Calculated properties

Calculations on orthorhombic Ag2Mg9Y3 in Immm, orthorhombic with r²SCAN yield an electric field gradient (EFG) V_zz at silver nuclei of -3.90 ×10²¹ V/m² and an electric field gradient asymmetry η at the silver nucleus of 0.47. Calculations on tetragonal PaLaSe4 in P4/mmm, tetragonal with r2SCAN+rVV10 yield an electric field gradient (EFG) V_zz at lanthanum nuclei of -2.29 ×10²¹ V/m², an electric field gradient asymmetry η at the lanthanum nucleus of 0.00, a La quadrupolar coupling constant C_Q (absolute value) of 11.4 MHz, a frequency of the uppermost La NQR line of 2.44 MHz, an electric field gradient (EFG) V_zz at selenium nuclei of -7.43 ×10²¹ V/m² and an electric field gradient asymmetry η at the selenium nucleus of 0.66. Calculations on monoclinic CuBiCsBr5 in C2/c, monoclinic with r2SCAN+rVV10 yield an electric field gradient (EFG) V_zz at cesium nuclei of 7.65 ×10²¹ V/m², an electric field gradient asymmetry η at the cesium nucleus of 0.13, a Cs quadrupolar coupling constant C_Q (absolute value) of 0.634 MHz, a frequency of the uppermost Cs NQR line of 0.136 MHz, an electric field gradient (EFG) V_zz at bismuth nuclei of 16.0 ×10²¹ V/m² and an electric field gradient asymmetry η at the bismuth nucleus of 0.23. With r²SCAN, we obtain for orthorhombic zirconyl sulphate in Pnma, orthorhombic an electric field gradient (EFG) V_zz at zirconium nuclei of 6.60 ×10²¹ V/m², an electric field gradient asymmetry η at the zirconium nucleus of 0.27, a Zr quadrupolar coupling constant C_Q (absolute value) of 28.1 MHz, a frequency of the uppermost Zr NQR line of 8.31 MHz, an electric field gradient (EFG) V_zz at sulfur nuclei of -1.04 ×10²¹ V/m² and an electric field gradient asymmetry η at the sulfur nucleus of 0.94. With r²SCAN, we obtain for monoclinic Mg2SrBa6 in C2/m, monoclinic an electric field gradient (EFG) V_zz at strontium nuclei of -1.18 ×10²¹ V/m², an electric field gradient asymmetry η at the strontium nucleus of 0.24, a Sr quadrupolar coupling constant C_Q (absolute value) of 8.68 MHz, a frequency of the uppermost Sr NQR line of 1.44 MHz, an electric field gradient (EFG) V_zz at magnesium nuclei of -0.30 ×10²¹ V/m² and an electric field gradient asymmetry η at the magnesium nucleus of 0.74. With r²SCAN, we obtain for MnFe2CoP2 in Pmc21 an electric field gradient (EFG) V_zz at manganese nuclei of -1.47 ×10²¹ V/m², an electric field gradient asymmetry η at the manganese nucleus of 0.42, a Mn quadrupolar coupling constant C_Q (absolute value) of 11.7 MHz, a frequency of the uppermost Mn NQR line of 3.40 MHz, an electric field gradient (EFG) V_zz at cobalt nuclei of 1.07 ×10²¹ V/m² and an electric field gradient asymmetry η at the cobalt nucleus of 0.00. With r²SCAN, we obtain for monoclinic CaNF in C2/m, monoclinic an electric field gradient (EFG) V_zz at calcium nuclei of 1.40 ×10²¹ V/m², an electric field gradient asymmetry η at the calcium nucleus of 0.96, a Ca quadrupolar coupling constant C_Q (absolute value) of 1.38 MHz, a frequency of the uppermost Ca NQR line of 0.267 MHz, an electric field gradient (EFG) V_zz at nitrogen nuclei of -1.64 ×10²¹ V/m² and an electric field gradient asymmetry η at the nitrogen nucleus of 0.54. With r²SCAN, we obtain for rhombohedral Bi6AsO12 in R-3, rhombohedral an electric field gradient (EFG) V_zz at bismuth nuclei of 18.0 ×10²¹ V/m², an electric field gradient asymmetry η at the bismuth nucleus of 0.96, a Bi quadrupolar coupling constant C_Q (absolute value) of 184 MHz, a frequency of the uppermost Bi NQR line of 28.2 MHz, an electric field gradient (EFG) V_zz at arsenic nuclei of 0.58 ×10²¹ V/m² and an electric field gradient asymmetry η at the arsenic nucleus of 0.00. With r²SCAN, we obtain for hexagonal Th2YB6C3 in P6/mmm, hexagonal an electric field gradient (EFG) V_zz at yttrium nuclei of -2.45 ×10²¹ V/m², an electric field gradient asymmetry η at the yttrium nucleus of 0.00, an electric field gradient (EFG) V_zz at thorium nuclei of -16.6 ×10²¹ V/m², an electric field gradient asymmetry η at the thorium nucleus of 0.00, a Th quadrupolar coupling constant C_Q (absolute value) of 1250 MHz and a frequency of the uppermost Th NQR line of 375 MHz. Calculations on triclinic Rb2In2B2P4O18H2 in P-1, triclinic with r²SCAN yield an electric field gradient (EFG) V_zz at rubidium nuclei of -2.66 ×10²¹ V/m², an electric field gradient asymmetry η at the rubidium nucleus of 0.99, a Rb quadrupolar coupling constant C_Q (absolute value) of 8.59 MHz, a frequency of the uppermost Rb NQR line of 4.95 MHz, an electric field gradient (EFG) V_zz at indium nuclei of 2.28 ×10²¹ V/m² and an electric field gradient asymmetry η at the indium nucleus of 0.61. With r²SCAN, we obtain for hexagonal InAuTi4N2 in P-6m2, hexagonal an electric field gradient (EFG) V_zz at indium nuclei of -23.1 ×10²¹ V/m², an electric field gradient asymmetry η at the indium nucleus of 0.00, an In quadrupolar coupling constant C_Q (absolute value) of 430 MHz, a frequency of the uppermost In NQR line of 71.7 MHz, an electric field gradient (EFG) V_zz at nitrogen nuclei of -0.27 ×10²¹ V/m² and an electric field gradient asymmetry η at the nitrogen nucleus of 0.00. Calculations on Y2RhGa6 in P-3m1 with r²SCAN yield an electric field gradient (EFG) V_zz at yttrium nuclei of 4.98 ×10²¹ V/m², an electric field gradient asymmetry η at the yttrium nucleus of 0.00, an electric field gradient (EFG) V_zz at rhodium nuclei of -0.64 ×10²¹ V/m², an electric field gradient asymmetry η at the rhodium nucleus of 0.00, an electric field gradient (EFG) V_zz at gallium nuclei of -4.50 ×10²¹ V/m² and an electric field gradient asymmetry η at the gallium nucleus of 0.71. With r2SCAN+rVV10, we obtain for orthorhombic VMnCs2S4 in Fddd, orthorhombic an electric field gradient (EFG) V_zz at sulfur nuclei of 0.69 ×10²¹ V/m², an electric field gradient asymmetry η at the sulfur nucleus of 0.29, a S quadrupolar coupling constant C_Q (absolute value) of 1.15 MHz and a frequency of the uppermost S NQR line of 0.585 MHz. Calculations on paramontroseite vanadium(IV) oxide with r2SCAN+U yield an electric field gradient (EFG) V_zz at vanadium nuclei of 3.27 ×10²¹ V/m², an electric field gradient asymmetry η at the vanadium nucleus of 0.16, a V quadrupolar coupling constant C_Q (absolute value) of 4.11 MHz and a frequency of the uppermost V NQR line of 0.878 MHz. With r²SCAN, we obtain for hexagonal Ta3SnSe6 in P6_3/mcm, hexagonal an electric field gradient (EFG) V_zz at tin nuclei of 0.93 ×10²¹ V/m², an electric field gradient asymmetry η at the tin nucleus of 0.00, an electric field gradient (EFG) V_zz at selenium nuclei of 6.27 ×10²¹ V/m² and an electric field gradient asymmetry η at the selenium nucleus of 0.36. Calculations on orthorhombic BiSnGaSr2 in Pmmn, orthorhombic with r2SCAN+rVV10 yield an electric field gradient (EFG) V_zz at strontium nuclei of 1.49 ×10²¹ V/m², an electric field gradient asymmetry η at the strontium nucleus of 0.66, a Sr quadrupolar coupling constant C_Q (absolute value) of 11.0 MHz, a frequency of the uppermost Sr NQR line of 1.77 MHz, an electric field gradient (EFG) V_zz at gallium nuclei of 10.6 ×10²¹ V/m² and an electric field gradient asymmetry η at the gallium nucleus of 0.35.